DFT results

- monoclinic ZrSn3S4Se4 (space group C2/m), Te_S defect (next to 2 Sn and 1 Zr), sublattice concentration 1/8: r2SCAN+SOC calculated gap between filled and empty levels 0.057 eV
- monoclinic Ga8As7Sb (space group Pm): LDA calculated gap between filled and empty levels 0.018 eV